DFT results

With r2SCAN+rVV10, we obtain for the reaction GeCl4 → GeCl3* + Cl* (opening one of the surface's Si-Ge bonds) on hydrogen-passivated Si0.5Ge0.5(100)-(2×1) surface with a single H on every dimer atom (supercell area of 1.22 nm²) (remark: this method missed its lab check on barriers; a lower path may exist; one random arrangement of the alloy; other bonds change too) an activation barrier (from the adsorbed state) of 1.58 eV and a transition-state energy (relative to the separated reactants) of 1.23 eV.
With RPBE//r2SCAN+rVV10, we obtain for the reaction MoH(C5H5)2* + H2 → MoH2(C5H5)2* + H* (with that H on an atom that held the fragment) on TiN(111), with a full layer of O in the places of the next N, and H on one O in three, carrying the product of O-H* + MoCp2H2 → O-MoH(C5H5)2* + H2 (supercell area of 0.93 nm²) (remark: not checked against measurements; a structure isn't fully relaxed; the precursor's own reaction is doubtful; the reference surface relaxed to a lower form) an activation barrier (from the adsorbed state) of 0.82 eV and a transition-state energy (relative to the separated reactants) of 0.88 eV.
Calculations on the reaction Hf(MeCp)2Me(OMe) → Hf(MeCp)2(OMe)* + Me* (opening one of the surface's Si-O bonds; Hf(MeCp)2Me(OMe) = methoxo(methyl)bis(methylcyclopentadienyl)hafnium) on dehydrated amorphous SiO2 with 1.4 free OH groups per nm² and strained, exposed Si atoms (supercell area of 1.45 nm²) with rev-vdW-DF2//r2SCAN+rVV10 (remark: r2SCAN+rVV10 missed its lab check on barriers; a higher saddle may lie on the way; one patch of a glass that a learned potential made; the slab has a lower form) yield an activation barrier (from the adsorbed state) of 0.80 eV and a transition-state energy (relative to the separated reactants) of -1.03 eV.
Calculations on the reaction pyridine → C5H4N* + H* (by C-H scission, with the H going to the surface's N) on bare cubic TaN(100), distorted (supercell area of 1.54 nm²) with r2SCAN+rVV10 (remark: this method missed its lab check on barriers; a structure isn't fully relaxed; the ideal slab's distortion is peculiar to this cell) yield an activation barrier (from the adsorbed state) of 1.75 eV and a transition-state energy (relative to the separated reactants) of -0.80 eV.
Calculations on the reaction O-H* + Ge2H6 → O-GeH3* + GeH4 on amorphous HfO2 surface with an OH density of 6.7 nm⁻² (supercell area of 1.19 nm²) with r2SCAN+rVV10 (remark: this method missed its lab check on barriers; a higher saddle may lie on the way; an approximate top, which may be no true saddle; one patch of a glass that a learned potential made) yield an activation barrier (from the adsorbed state) of 1.06 eV and a transition-state energy (relative to the separated reactants) of 0.43 eV.
Calculations on the reaction O-H* + MoO2Cl2 → O-MoO2Cl* + HCl at a full inhibitor layer of pyridine (bound by pyridine → C5H4N* + H*; 2.0 per nm²), less one molecule per cell, on amorphous MoO3 with 4.1 OH/nm² (model of the native oxide on Mo) (supercell area of 1.46 nm²) with rev-vdW-DF2//r2SCAN+rVV10 (remark: not checked against measurements; a lower path may exist; from a constrained structure, not a true saddle; its electronic state is in doubt; one patch of a glass that a learned potential made; the constraint may raise the top) yield an activation barrier (from the adsorbed state) of 1.09 eV.
Calculations on the reaction Ru(chd)(CO)2* + H2 → RuH(CO)2(chd·H)* (and then RuC8H10O2 leaves to the gas) on amorphous Al2O3 at an OH density of 7.2 per nm² with adsorbed Ru(chd)(CO)2*, formed by loss of CO from Ru(chd)(CO)3 (supercell area of 1.11 nm²) with rev-vdW-DF2//r2SCAN+rVV10 (remark: not checked against measurements; one patch of a glass that a learned potential made; the saddle covers only part of the step; the saddle may be that of another motion; the slab has a lower form) yield an activation barrier (from the adsorbed state) of 0.75 eV and a transition-state energy (relative to the separated reactants) of 0.65 eV.
Calculations on the reaction C2H5O* + H2O → EtOH + OH* at a full inhibitor layer of ethanol (bound by EtOH → C2H5O* + H*; 5.1 per nm²) on bare C54-TiSi2(001) (1.57 nm² cell) with rev-vdW-DF2//r2SCAN+rVV10 (remark: r2SCAN+rVV10 missed its lab check on layers' densities and losses; a barrierless path may exist; the reference surface relaxed to a lower form; the saddle may be that of another motion; the slab has a lower form; the surface rearranged as it relaxed) yield an activation barrier (from the adsorbed state) of 0.17 eV and a transition-state energy (relative to the separated reactants) of -0.21 eV.
Calculations on the reaction Hf(NEtMe)4 → C12H31HfN4* + H* (by C-H scission; Hf(NEtMe)4 = tetrakis(ethylmethylamido)hafnium) at a full inhibitor layer of pyridine (bound by pyridine → pyridine*; 2.5 per nm²) on clean Ru(0001) (supercell area of 1.57 nm²) with optB88-vdW//r2SCAN+rVV10 (remark: not checked against measurements; the inhibitors move aside, over an unknown barrier) yield an activation barrier (from the adsorbed state) of 0.91 eV.
Calculations on the reaction [C3H2N2]H* + MoCl5 → [C3H2N2]MoCl4* + HCl at a full inhibitor layer of imidazole (bound by imidazole → C3H3N2* + ½ H2; 6.1 per nm²) on clean W(110) (supercell area of 1.48 nm²) with optB88-vdW//r2SCAN+rVV10 (remark: not checked against measurements; from a constrained structure, not a true saddle; the adsorbed precursor is ionized, so this holds only at about one per cell) yield an activation barrier (from the adsorbed state) of 2.49 eV.
Calculations on the reaction O-H* + MoF6 → O-MoF5* + HF (with that O pulled off the surface in the product's settled form) on amorphous InGaZnO4 surface with an OH density of 6.9 nm⁻² (supercell area of 1.16 nm²) with r2SCAN+rVV10 (remark: this method missed its lab check on barriers; a lower, reacted state exists; includes a rearrangement of the surface; one patch of a glass that a learned potential made; other bonds change too; the slab has a lower form) yield an activation barrier (from the adsorbed state) of 1.30 eV.
Calculations on the reaction C5H7O2* + H2O → Hacac + OH* at a full inhibitor layer of acetylacetone (enol) (bound by Hacac → C5H7O2* + ½ H2; 2.4 per nm²) on clean Pt(111) (supercell area of 1.67 nm²) with RPBE//r2SCAN+rVV10 (remark: r2SCAN+rVV10 missed its lab check on layers' densities and losses; a higher saddle may lie on the way) yield an activation barrier (from the adsorbed state) of 1.47 eV and a transition-state energy (relative to the separated reactants) of 1.63 eV.
With optB88-vdW//r2SCAN+rVV10, we obtain for the reaction Hf(NMe2)4 → Hf(NMe2)3* + NMe2* (Hf(NMe2)4 = tetrakis(dimethylamido)hafnium) on bare TiC(100) (1.21 nm² cell) (remark: r2SCAN+rVV10 missed its lab check on barriers; crowded by its periodic images) an activation barrier (from the adsorbed state) of 1.08 eV and a transition-state energy (relative to the separated reactants) of -1.47 eV.
Calculations on the reaction [C6H6N]* + MoCl5 → Cl* + [C6H6N]MoCl4* at a full inhibitor layer of aniline (bound by aniline → C6H6N* + ½ H2; 3.7 per nm²) on bare Cu(110) (1.08 nm² cell) with r2SCAN+rVV10 (remark: not checked against measurements; a lower path may exist; an unconfirmed saddle; the adsorbed precursor is ionized, so this holds only at about one per cell) yield an activation barrier (from the adsorbed state) of 0.51 eV.
Calculations on the reaction Ru(cymene)(chd·H)* + H2 → RuH(cymene)* + chd·H2 on non-crystalline Ta2O5 (OH coverage 4.7 nm⁻²) carrying the adduct of O-H* + Ru(cymene)(chd) → O-Ru(cymene)(chd·H)* (supercell area of 1.27 nm²) with rev-vdW-DF2//r2SCAN+rVV10 (remark: not checked against measurements; a higher saddle may lie on the way; a lower path may exist; one patch of a glass that a learned potential made; other bonds change too; the saddle may be that of another motion; the slab has a lower form) yield an activation barrier (from the adsorbed state) of 1.07 eV, a transition-state energy (relative to the separated reactants) of 0.95 eV and a largest barrier from a minimum on the path itself of 1.30 eV.
With r2SCAN+rVV10, we obtain for the reaction Mo(CO)2(NO)* + H2 → Mo(CO)(NO)(H2)* + CO on amorphous TiO2 with 4.1 OH per nm², carrying the product of O-H* + Mo(MeCp)(CO)2(NO) → O-Mo(CO)2(NO)* + MeCpH (supercell area of 1.46 nm²) (remark: not checked against measurements; one patch of a glass that a learned potential made) an activation barrier (from the adsorbed state) of 2.06 eV, a transition-state energy (relative to the separated reactants) of 1.71 eV, a reaction energy (from the separated reactants to the adsorbed products) of 1.24 eV, a reaction energy (from the separated reactants to the separated products) of 1.38 eV and a desorption energy of the gaseous product of 0.14 eV.
With optB88-vdW//r2SCAN+rVV10, we obtain for the reaction [C4H7O]* + MoF6 → F* + [C4H7O]MoF5* at a full inhibitor layer of butanal (bound by butanal → C4H7O* + ½ H2; 5.9 per nm²), less one molecule per cell, on bare Mo(110) (1.54 nm² cell) (remark: not checked against measurements; from a constrained structure, not a true saddle; the adsorbed precursor is ionized, so this holds only at about one per cell) an activation barrier (from the adsorbed state) of 0.89 eV.
With rev-vdW-DF2//r2SCAN+rVV10, we obtain for the reaction Ru(cymene)(chd) → Ru(cymene)* + chd (Ru(cymene)(chd) = (1,3-cyclohexadiene)(p-cymene)ruthenium) on hydroxylated monoclinic ZrO2(-111), with 4.5 bridging OH per nm² (1.33 nm² cell) (remark: r2SCAN+rVV10 missed its lab check on barriers; a higher saddle may lie on the way; a lower path may exist; an approximate top, which may be no true saddle; crowded by its periodic images; other bonds change too) an activation barrier (from the adsorbed state) of 2.44 eV and a transition-state energy (relative to the separated reactants) of 1.49 eV.
With r2SCAN+rVV10, we obtain for the reaction Ru(dmbd)(CO)3 → C9H9O3Ru* + H* (by C-H scission; Ru(dmbd)(CO)3 = tricarbonyl(2,3-dimethylbutadiene)ruthenium) on bare WC(0001), W-terminated (supercell area of 0.88 nm²) (remark: this method missed its lab check on barriers; a lower path may exist; crowded by its periodic images) an activation barrier (from the adsorbed state) of 0.89 eV and a transition-state energy (relative to the separated reactants) of -4.73 eV.
Calculations on the reaction HfCp(OMe)3 → Hf(OMe)3* + C5H5* (HfCp(OMe)3 = (cyclopentadienyl)trimethoxohafnium) on disordered RuO2/Ru(0001) with 3.8 OH nm⁻², a stand-in for ruthenium's native oxide (supercell area of 1.57 nm²) with r2SCAN+rVV10 (remark: this method missed its lab check on barriers; a lower path may exist; includes a change of the surface's moments; includes a rearrangement of the surface; one patch of a glass that a learned potential made) yield an activation barrier (from the adsorbed state) of 1.61 eV.
With rev-vdW-DF2//r2SCAN+rVV10, we obtain for the reaction Hf(NEtMe)4 → C12H31HfN4* + H* (by C-H scission; Hf(NEtMe)4 = tetrakis(ethylmethylamido)hafnium) on clean NiAl(110) surface (supercell area of 0.92 nm²) (remark: r2SCAN+rVV10 missed its lab check on barriers; crowded by its periodic images) an activation barrier (from the adsorbed state) of 0.85 eV and a transition-state energy (relative to the separated reactants) of -1.12 eV.
Calculations on the reaction MoOF3* + H2 → MoHOF2* + HF on O-MoOF3*-bearing amorphous WO3 surface (4.1 OH per nm², representing native WOx) formed by O-H* + MoOF4 → O-MoOF3* + HF (supercell area of 1.46 nm²) with ωB97M-V//r2SCAN+rVV10 (remark: not checked against measurements; one patch of a glass that a learned potential made; the precursor's own reaction is doubtful) yield an activation barrier (from the adsorbed state) of 1.60 eV, a transition-state energy (relative to the separated reactants) of 1.58 eV, a reaction energy (from the separated reactants to the adsorbed products) of 1.07 eV, a reaction energy (from the separated reactants to the separated products) of 1.40 eV, a reaction energy (from the separated reactants to the separated products, with the surface annealed) of 1.01 eV and a desorption energy of the gaseous product of 0.33 eV.
Calculations on the reaction N-H* + HfCl4 → N-HfCl3* + HCl on (NH2 + H)/Si(100)-(2×1) (1 NH2 and 1 H per dimer, all NH2 on the same side of the row) (supercell area of 1.18 nm²) with HSE06-D3(BJ)//r2SCAN+rVV10 (remark: r2SCAN+rVV10 missed its lab check on barriers) yield an activation barrier (from the adsorbed state) of 1.15 eV and a transition-state energy (relative to the separated reactants) of -0.86 eV.
With ωB97M-V//r2SCAN+rVV10, we obtain for the reaction aniline → NHPh* + H* (by N-H scission) on 2×1-reconstructed Ge(100) with both atoms of each dimer terminated by one H apiece (supercell area of 1.28 nm²) (remark: r2SCAN+rVV10 missed its lab check on barriers) an activation barrier (from the adsorbed state) of 1.20 eV and a transition-state energy (relative to the separated reactants) of 0.74 eV.